When HfK2Li2Se4 (C2/m) is calculated with HISS, the lowest optical-branch frequency at the BZ center (negative for an imaginary mode) is 69.10 cm⁻¹.
We ran hybrid DFT (HSE06) on Ca3SeTe2 (P-3m1) (in the unit cell of Ca3STe2) and found that its C13 is 34.66 GPa, its C33 is 80.66 GPa, its C44 is 39.18 GPa, its VRH Poisson's ratio is 0.245, its longitudinal wave velocity of the polycrystalline aggregate is 4.582 km/s and its polycrystalline transverse sound velocity is 2.662 km/s.
We ran DFT (r2SCAN) on CdLiRbSe2 (I-4m2) and found that its C13 is 12.66 GPa, its C33 is 39.50 GPa, its C44 is 8.46 GPa, its VRH Poisson's ratio is 0.271, its longitudinal wave velocity of the polycrystalline aggregate is 3.083 km/s and its polycrystalline transverse sound velocity is 1.727 km/s.
We ran HSE06+D3 on C3H12AlN (R3m) (biaxially strained by +3.6% in the (11-20) plane, cell otherwise fixed) and found that its mean distance to the closest neighbouring atom is 1.234 Å, its minimum first-shell distance around C is 1.090 Å and its maximum first-shell bond length around carbon is 1.094 Å.